Calculated properties

Crystal  Symmetry  Theory  Result
Sr₃Ni₆Sb₄As₂  No. 71  r2SCAN  shortest Ni–As distance 2.27 angstrom; shortest Ni–Sb distance 2.49 angstrom; shortest Sr–Ni distance 3.26 angstrom
Hf₅MoSi₄  No. 83  r2SCAN  NN Si–Si separation 2.42 angstrom; shortest Hf–Si distance 2.68 angstrom; shortest Mo–Si distance 2.69 angstrom
Li₂ZrSe₂S  No. 71  r2SCAN  shortest Li–S distance 2.57 angstrom; shortest Zr–S distance 2.60 angstrom; shortest Li–Se distance 2.61 angstrom
Nb₂TeSe₃  No. 156  r2SCAN+rVV10  shortest Nb–Se distance 2.59 angstrom; shortest Nb–Te distance 2.80 angstrom
K₂Tc₃S₆  No. 15  r2SCAN  NN S–S separation 2.11 angstrom; shortest Tc–S distance 2.37 angstrom; shortest K–S distance 3.08 angstrom
Y3Zn2In9  Immm  r2SCAN  NN In–In separation 2.87 angstrom; shortest Zn–In distance 2.92 angstrom; shortest Y–Zn distance 3.17 angstrom; shortest Y–In distance 3.27 angstrom
V₃O₂(BO₃)  No. 18  r2SCAN+U  shortest B–O distance 1.38 angstrom; shortest V–O distance 1.96 angstrom
Tl₃InNp₂Se₆  No. 12  r2SCAN+rVV10  shortest In–Se distance 2.79 angstrom; shortest Np–Se distance 2.93 angstrom; shortest Tl–Se distance 3.28 angstrom
C22H18CoN2O10  P-1  r2SCAN+rVV10  shortest H–O distance 0.98 angstrom; shortest H–C distance 1.08 angstrom; shortest C–O distance 1.23 angstrom; NN C–C separation 1.34 angstrom; shortest N–C distance 1.34 angstrom; shortest Co–O distance 2.07 angstrom
Li₄MgRh₂Ge  No. 115  r2SCAN  shortest Li–Rh distance 2.52 angstrom; shortest Rh–Ge distance 2.52 angstrom; NN Li–Li separation 2.56 angstrom; shortest Li–Mg distance 2.69 angstrom
La₅Y₃P₈  No. 166  r2SCAN+rVV10  shortest Y–P distance 2.90 angstrom; shortest La–P distance 2.96 angstrom
Rh2SnBi  P-6m2  r2SCAN  shortest Rh–Sn distance 2.71 angstrom; shortest Rh–Bi distance 2.74 angstrom
HoTmAg₂Te₄  No. 35  r2SCAN+rVV10  shortest Ag–Te distance 2.87 angstrom; shortest Tm–Te distance 2.99 angstrom; shortest Ho–Te distance 3.01 angstrom
NbPd12Sn3  P4/mmm  r2SCAN  shortest Nb–Pd distance 2.75 angstrom; NN Pd–Pd separation 2.75 angstrom; shortest Pd–Sn distance 2.79 angstrom
Pd₆Ge₂Si  No. 189  r2SCAN  shortest Pd–Si distance 2.44 angstrom; shortest Pd–Ge distance 2.49 angstrom
GdGaGe₂O₇  No. 14  r2SCAN  shortest Ge–O distance 1.71 angstrom; shortest Ga–O distance 1.85 angstrom; shortest Gd–O distance 2.30 angstrom
Mg₈RhAg₂  No. 71  r2SCAN  shortest Mg–Rh distance 2.79 angstrom; shortest Mg–Ag distance 2.80 angstrom
MoPdPt  No. 62  r2SCAN  shortest Pd–Pt distance 2.71 angstrom; shortest Mo–Pt distance 2.74 angstrom
Rh₆In₃Sn₂B₂  No. 189  r2SCAN  shortest Rh–B distance 2.14 angstrom; shortest In–B distance 2.67 angstrom; shortest Rh–Sn distance 2.85 angstrom
Y₆Ir₂In  No. 71  r2SCAN  NN Ir–Ir separation 2.64 angstrom; shortest Y–Ir distance 2.76 angstrom; shortest Y–In distance 3.16 angstrom
Mg₄NiCu  No. 124  r2SCAN  NN Cu–Cu separation 2.62 angstrom; shortest Mg–Ni distance 2.62 angstrom; NN Ni–Ni separation 2.62 angstrom
BaLaGe  No. 129  r2SCAN  shortest La–Ge distance 3.21 angstrom; shortest Ba–Ge distance 3.45 angstrom
Ca₃Mg₇Al₂  No. 166  r2SCAN  shortest Mg–Al distance 2.89 angstrom; NN Mg–Mg separation 3.02 angstrom; shortest Ca–Al distance 3.51 angstrom; shortest Ca–Mg distance 3.57 angstrom
InIrBr₆  No. 5  r2SCAN+rVV10  shortest Ir–Br distance 2.49 angstrom; shortest In–Br distance 2.68 angstrom